{"compound": "TaRu3", "space_group": "P-6m2", "system": "at 600 K", "method": "r2SCAN meta-GGA", "remark": "metallic, and in good metals electrons carry most of the heat; by r2SCAN, their part is 32 W/(m K) at 300 K; the lattice part leaves out scattering by electrons, so may be too high", "lattice thermal conductivity (a) [W/(m K)]": 7.7, "lattice thermal conductivity (b) [W/(m K)]": 7.7, "lattice thermal conductivity (c) [W/(m K)]": 3.1}
{"compound": "GdBiO4", "space_group": "No. 14", "system": "at a temperature of 300 K", "method": "r2SCAN meta-GGA", "lattice thermal conductivity [W/(m K)]": 3.1, "isotopically pure lattice thermal conductivity [W/(m K)]": 3.1, "lattice thermal conductivity in 100 nm grains [W/(m K)]": 2.3, "lattice thermal diffusivity [mm²/s]": 1.3, "isochoric heat capacity [MJ/(m³ K)]": 2.43, "heat capacity weighted anharmonic linewidth percent of frequency": 2.4}
{"compound": "C49 TiSi2", "space_group": "Cmcm", "system": "at 600 K", "method": "r2SCAN meta-GGA", "remark": "metallic, and in good metals electrons carry most of the heat; by r2SCAN, their part is 43 W/(m K) at 300 K; the lattice part leaves out scattering by electrons, so may be too high", "lattice thermal conductivity [W/(m K)]": 18, "isotopically pure lattice thermal conductivity [W/(m K)]": 19, "lattice thermal conductivity in 100 nm grains [W/(m K)]": 14, "lattice thermal diffusivity [mm²/s]": 6.4, "isochoric heat capacity [MJ/(m³ K)]": 2.80, "heat capacity weighted anharmonic linewidth percent of frequency": 0.85}
{"compound": "TbMoO4F", "space_group": "No. 14", "system": "at a temperature of 300 K", "method": "r2SCAN meta-GGA", "lattice thermal conductivity [W/(m K)]": 2.5, "isotopically pure lattice thermal conductivity [W/(m K)]": 2.5, "lattice thermal conductivity in 100 nm grains [W/(m K)]": 1.9, "lattice thermal diffusivity [mm²/s]": 1.1, "isochoric heat capacity [MJ/(m³ K)]": 2.26, "heat capacity weighted anharmonic linewidth percent of frequency": 2.9}
{"compound": "Pd3(AsO4)2", "space_group": "No. 2", "system": "at a temperature of 300 K", "method": "r2SCAN meta-GGA", "lattice thermal conductivity [W/(m K)]": 10, "isotopically pure lattice thermal conductivity [W/(m K)]": 10, "lattice thermal conductivity in 100 nm grains [W/(m K)]": 5.8, "lattice thermal diffusivity [mm²/s]": 4.7, "isochoric heat capacity [MJ/(m³ K)]": 2.15, "heat capacity weighted anharmonic linewidth percent of frequency": 1.6}
{"compound": "Zr2RuPtBi2", "space_group": "No. 122", "system": "at a temperature of 300 K", "method": "r2SCAN meta-GGA", "lattice thermal conductivity [W/(m K)]": 8.3, "isotopically pure lattice thermal conductivity [W/(m K)]": 8.4, "lattice thermal conductivity in 100 nm grains [W/(m K)]": 4.4, "lattice thermal diffusivity [mm²/s]": 4.7, "isochoric heat capacity [MJ/(m³ K)]": 1.77, "heat capacity weighted anharmonic linewidth percent of frequency": 0.54}
{"compound": "monazite-type YPO4", "system": "at a temperature of 600 K", "method": "r2SCAN meta-GGA", "lattice thermal conductivity [W/(m K)]": 2.2, "isotopically pure lattice thermal conductivity [W/(m K)]": 2.2, "lattice thermal conductivity in 100 nm grains [W/(m K)]": 2.0, "lattice thermal diffusivity [mm²/s]": 0.69, "isochoric heat capacity [MJ/(m³ K)]": 3.16, "heat capacity weighted anharmonic linewidth percent of frequency": 3.6}
{"compound": "Na2Cu2Si4O11", "space_group": "No. 2", "system": "at a temperature of 300 K", "method": "r2SCAN meta-GGA", "lattice thermal conductivity (a) [W/(m K)]": 4.1, "lattice thermal conductivity (b) [W/(m K)]": 2.9, "lattice thermal conductivity (c) [W/(m K)]": 1.8}
{"compound": "6H-Ba3FeRu2O9", "system": "at a temperature of 600 K", "method": "r2SCAN+U", "remark": "metallic, and in good metals electrons carry most of the heat; the lattice part leaves out scattering by electrons, so may be too high", "lattice thermal conductivity [W/(m K)]": 2.0, "isotopically pure lattice thermal conductivity [W/(m K)]": 2.0, "lattice thermal conductivity in 100 nm grains [W/(m K)]": 1.7, "lattice thermal diffusivity [mm²/s]": 0.68, "isochoric heat capacity [MJ/(m³ K)]": 2.92, "heat capacity weighted anharmonic linewidth percent of frequency": 4.7}
{"compound": "BaSrMnS3", "space_group": "Pnma", "system": "at 600 K", "method": "r2SCAN+rVV10", "lattice thermal conductivity [W/(m K)]": 0.97, "isotopically pure lattice thermal conductivity [W/(m K)]": 0.97, "lattice thermal conductivity in 100 nm grains [W/(m K)]": 0.86, "lattice thermal diffusivity [mm²/s]": 0.60, "isochoric heat capacity [MJ/(m³ K)]": 1.61, "heat capacity weighted anharmonic linewidth percent of frequency": 4.2}
{"compound": "Gd2Hf2O5S2", "space_group": "No. 139", "system": "at a temperature of 300 K", "method": "r2SCAN meta-GGA", "lattice thermal conductivity (a) [W/(m K)]": 8.4, "lattice thermal conductivity (b) [W/(m K)]": 8.4, "lattice thermal conductivity (c) [W/(m K)]": 4.1}
{"compound": "MgGeB2O6", "space_group": "C2/c", "system": "at 300 K", "method": "r2SCAN meta-GGA", "lattice thermal conductivity (a) [W/(m K)]": 16, "lattice thermal conductivity (b) [W/(m K)]": 12, "lattice thermal conductivity (c) [W/(m K)]": 14}